Computed values

CaZrN2 in R-3m / r²SCAN shifted to the HSE06 gap / ordinary index n_o at 589 nm (E ⊥ c): 3.46 / index of refraction along c at a wavelength of 589 nm: 3.23
Co₂(SO₄)₃ in #60 / r²SCAN+U shifted to the HSE06 gap / refractive index along the a axis at 589 nm: 2.04 / refractive index n_b at 589 nm: 2.32 / index of refraction along c at a wavelength of 589 nm: 2.17
TlAg₂VCl₆ in #1 / r²SCAN+U+rVV10 shifted to the HSE06 gap / refractive index at 589 nm for light polarized at 26° to b: 2.09 / refractive index n for 589 nm light polarised nearly normal to the b–c plane: 2.17 / refractive index at 7° from [001] at a wavelength of 589 nm: 2.20
Fr2KZrOF5 in I4mm / r²SCAN shifted to the HSE06 gap / ordinary index n_o at 589 nm (E ⊥ c): 1.58 / index of refraction along c at a wavelength of 589 nm: 1.66
C₉H₁₄ClNO₄ in #2 / r²SCAN+rVV10 shifted to the HSE06 gap / 589 nm refractive index along an indicatrix axis inclined at 26° to a: 1.57 / refractive index at 589 nm for light polarized at 22° to b: 1.78 / refractive index at 24° from [001] at a wavelength of 589 nm: 1.79
Li₅GaO₄ in #59 / r²SCAN shifted to the HSE06 gap / refractive index along the a axis at 589 nm: 1.67 / refractive index n_b at 589 nm: 1.69 / index of refraction along c at a wavelength of 589 nm: 1.66
MgV2Co3Sb3 in Cc / r²SCAN shifted to the HSE06 gap / 589 nm refractive index along an indicatrix axis inclined at 5° to a: 5.78 / n (λ = 589 nm, E nearly ⊥ ab): 5.94 / refractive index n_b at 589 nm: 6.05
K₂TlBO₃ in #59 / r²SCAN shifted to the HSE06 gap / refractive index along the a axis at 589 nm: 1.98 / refractive index n_b at 589 nm: 1.82 / index of refraction along c at a wavelength of 589 nm: 1.91